DFT results

ordered In₀.₂₅Al₀.₇₅P₀.₇₅As₀.₂₅ [Pmm2, #25] | GGA-PBEsol | mean atomic volume 22.2 A^3/atom